Computed values

Task: estimate the MACE-MPA-0 (machine-learned potential) result for Lu6As2Sb3Bi in C2/m, #12.
Answer: frequency of the lowest Γ-point optical mode (negative values denote imaginary frequencies) 39.99 cm-1